{"formula": "trigonal Sn2HfO6", "sg": "P-31m, no. 162", "xc": "LDA", "softest optical mode frequency at q = 0 (negative if unstable) [cm⁻¹]": 84.37}
{"formula": "tetragonal CoTa2", "sg": "I4/mcm, no. 140", "case": "-3% biaxial strain in the (001) plane", "xc": "PBEsol", "softest optical mode frequency at q = 0 (negative if unstable) [cm⁻¹]": 110.3}
{"formula": "KLiBeTe2", "sg": "P3m1", "xc": "HSE06", "formation energy per atom [eV atom⁻¹]": -0.83}
{"formula": "trigonal SnTi2O6", "sg": "P-31m, no. 162", "xc": "PBEsol+U", "calculated band gap [eV]": 2.10}
{"formula": "tetragonal ZrSc3Sb2", "sg": "P-4m2, no. 115", "xc": "PBEsol", "basal-plane ρλ [10⁻¹⁶ Ω m²]": 14.36, "ρλ figure of merit for c-axis transport [10⁻¹⁶ Ω m²]": 44.71, "Poisson's ratio (Hill)": 0.295, "polycrystalline longitudinal sound velocity [km s⁻¹]": 4.926, "shear sound speed (polycrystalline) [km s⁻¹]": 2.658, "Debye temperature (elastic) [K]": 313.2}
{"formula": "orthorhombic ZrMo2O8 (zirconium molybdate)", "sg": "Pmn21, no. 31", "case": "+0.8% biaxial strain in the (001) plane", "xc": "HSE06", "calculated band gap [eV]": 4.67}
{"formula": "cubic CdMn3N", "sg": "Pm-3m, no. 221", "xc": "MS2", "remark": "not the ground state", "net magnetization [μB/atom]": 2.02}
{"formula": "orthorhombic Ca3SiO", "sg": "Imma, no. 74", "case": "+2% biaxial strain in the (001) plane, other dimensions held", "xc": "HSE06", "remark": "without LO-TO splitting", "ω_max(Γ) [cm⁻¹]": 369}
{"formula": "tetragonal Pd4W", "sg": "I4/m, no. 87", "xc": "r2SCAN", "density of states N(E) averaged over approximately E_F ± 0.2 eV [states/eV per atom]": 0.701, "orientationally averaged unscreened plasma frequency [eV]": 3.928, "basal-plane Drude plasma energy ħω_p [eV]": 3.713, "c-axis Drude plasma frequency [eV]": 4.324, "orientation-averaged ρλ product [10⁻¹⁶ Ω m²]": 11.82, "basal-plane ρλ [10⁻¹⁶ Ω m²]": 12.70}
{"formula": "rhombohedral FeFrF6", "sg": "R-3, no. 148", "case": "on the lattice of FrOsF6", "xc": "SCAN+rVV10", "net magnetization [μB/atom]": 0.38}
{"formula": "tetragonal In4AgNi", "sg": "P4/mmm, no. 123", "xc": "PBEsol", "C33 [GPa]": 99.39, "C44 [GPa]": 28.96, "orientationally averaged unscreened plasma frequency [eV]": 6.939, "basal-plane Drude plasma energy ħω_p [eV]": 7.210, "c-axis Drude plasma frequency [eV]": 6.362, "orientation-averaged ρλ product [10⁻¹⁶ Ω m²]": 10.87}
{"formula": "monoclinic Bi2Se2IBr", "sg": "Pm, no. 6", "xc": "r2SCAN+D4", "volume [Å^3/atom]": 34.3}
{"formula": "hexagonal TlScSSe", "sg": "P-6m2, no. 187", "xc": "LDA (VWN)", "calculated band gap [eV]": 0.67}
{"formula": "HgBe3S2Se2", "sg": "Pmm2", "case": "+0.8% biaxial strain in the (001) plane", "xc": "LDA", "volume [Å^3/atom]": 17.7}
{"formula": "6H-silicon carbide", "case": "+2.4% biaxial strain in the (0001) plane", "lab value": "SiC (6H, P63mc): thermal conductivity 4.9 W/(cm K) (single crystal, in the basal plane, 300 K, n-type, N impurity 1e17 per cm3, longitudinal heat flow); unstrained SiC (6H, P63mc): thermal conductivity 4.9 W/(cm K), or 490 W/(m K) (300 K), thermal conductivity 273 W/(m K) (single crystal, along c, 300 K, semi-insulating)", "xc": "PBEsol", "softest optical mode frequency at q = 0 (negative if unstable) [cm⁻¹]": 139.6, "mean phonon thermal conductivity κ_ph at a temperature of 300 K [W/mK]": 244.1, "κ_L perpendicular to c at 300 K [W/mK]": 276.0, "κ_L along the c axis at 300 K [W/mK]": 180.4, "average lattice thermal conductivity of the isotopically pure crystal at 300 K [W/mK]": 269.1}
{"formula": "hexagonal AlZr2C", "sg": "P63/mmc, no. 194", "case": "on the lattice of Ti2AlC", "xc": "r2SCAN", "avg. NN distance r_NN [Å]": 2.329, "average nearest-neighbor distance at the 3-coordinate Zr site [Å]": 2.177}